When PrNi2Sn2 (I4/mmm) is calculated with r²SCAN, the resistivity times mean free path along worst axis is 13.4 ×10⁻¹⁶ Ω m².
When LaPd8P2 (C2/m) is calculated with r²SCAN, the resistivity times mean free path along worst axis is 24.8 ×10⁻¹⁶ Ω m².
When NiPdAuIn (Pmmm) is calculated with r²SCAN, the resistivity times mean free path along worst axis is 29.0 ×10⁻¹⁶ Ω m².
We ran r²SCAN on Ca3MnP3 (Imm2) and found that its resistivity times mean free path along worst axis is 196 ×10⁻¹⁶ Ω m² and its spin polarisation of current is 100 %.
When Nb2Ru4Zn3 (P-3m1) is calculated with r²SCAN, the resistivity times mean free path along worst axis is 38.4 ×10⁻¹⁶ Ω m².
When Ba2Mg3In2 (C2/m) is calculated with r²SCAN, the resistivity times mean free path along worst axis is 47.9 ×10⁻¹⁶ Ω m² and the spin polarisation of current is 12 %.
We ran r²SCAN on La2MgPd4Sb3 (P-4m2) and found that its resistivity times mean free path along worst axis is 32.4 ×10⁻¹⁶ Ω m².
We ran r²SCAN on Ti2IrZn5 (Pbam) and found that its resistivity times mean free path along worst axis is 46.4 ×10⁻¹⁶ Ω m².
We ran r²SCAN on Y2Pd3Ge5 (Ibam) and found that its resistivity times mean free path along worst axis is 43.1 ×10⁻¹⁶ Ω m².
We ran r²SCAN on LaAu3Sn (Cmcm) and found that its resistivity times mean free path along worst axis is 25.1 ×10⁻¹⁶ Ω m².
When Co2Pt (Cm) is calculated with r²SCAN, the resistivity times mean free path along worst axis is 12.1 ×10⁻¹⁶ Ω m² and the spin polarisation of current is 59 %.
We ran r²SCAN on BaNi5InP2 (P4/mmm) and found that its resistivity times mean free path along worst axis is 38.5 ×10⁻¹⁶ Ω m².
When TiAgAl (Cmcm) is calculated with r²SCAN, the resistivity times mean free path along worst axis is 51.0 ×10⁻¹⁶ Ω m².
When Lu5Si3C (P63/mcm) is calculated with r²SCAN, the resistivity times mean free path along worst axis is 46.4 ×10⁻¹⁶ Ω m².
We ran r2SCAN+rVV10 on InGa2Se4 (P-42m) and found that its resistivity times mean free path along worst axis is 27.0 ×10⁻¹⁶ Ω m².
When SrMg2In2 (P4/nmm) is calculated with r²SCAN, the resistivity times mean free path along worst axis is 28.6 ×10⁻¹⁶ Ω m².
When V3GeC2 (P63/mmc) is calculated with r²SCAN, the resistivity times mean free path along worst axis is 15.8 ×10⁻¹⁶ Ω m².
We ran r²SCAN on Ta5Nb2W5 (C2/m) and found that its resistivity times mean free path along worst axis is 9.27 ×10⁻¹⁶ Ω m².
We ran r²SCAN on ThCr2Ge2 (I4/mmm) and found that its resistivity times mean free path along worst axis is 38.3 ×10⁻¹⁶ Ω m².
We ran r²SCAN on NiPd5Al6 (Immm) and found that its resistivity times mean free path along worst axis is 10.5 ×10⁻¹⁶ Ω m².
We ran r²SCAN on Sr2NiZn3Ge4 (P-4m2) and found that its resistivity times mean free path along worst axis is 37.3 ×10⁻¹⁶ Ω m².
We ran r²SCAN on HfZn2Sn (P4/mmm) and found that its resistivity times mean free path along worst axis is 13.6 ×10⁻¹⁶ Ω m².
We ran r²SCAN on Ta3Ni4 (I4/mmm) and found that its resistivity times mean free path along worst axis is 27.2 ×10⁻¹⁶ Ω m².
When YbNi2Zn3 (P6/mmm) is calculated with r²SCAN, the resistivity times mean free path along worst axis is 15.8 ×10⁻¹⁶ Ω m².
When Ru2Be3 (P4/mbm) is calculated with r²SCAN, the resistivity times mean free path along worst axis is 129 ×10⁻¹⁶ Ω m².
When CaCu3P2 (C2/m) is calculated with r²SCAN, the resistivity times mean free path along worst axis is 70.2 ×10⁻¹⁶ Ω m².
When Hf2AsS2 (R-3m) is calculated with r2SCAN+rVV10, the resistivity times mean free path along worst axis is 410 ×10⁻¹⁶ Ω m².
When Mn6Co5Ru (Immm) is calculated with r²SCAN, the resistivity times mean free path along worst axis is 15.4 ×10⁻¹⁶ Ω m² and the spin polarisation of current is 33 %.
We ran r²SCAN on TmCuGe (P63/mmc) and found that its resistivity times mean free path along worst axis is 76.1 ×10⁻¹⁶ Ω m².
When Hf2Pt3Au (P4mm) is calculated with r²SCAN, the resistivity times mean free path along worst axis is 25.5 ×10⁻¹⁶ Ω m².
When CaLa4Al5 (P4/mmm) is calculated with r²SCAN, the resistivity times mean free path along worst axis is 38.4 ×10⁻¹⁶ Ω m².
We ran r²SCAN on Y6Ni2Ru (Immm) and found that its resistivity times mean free path along worst axis is 41.3 ×10⁻¹⁶ Ω m².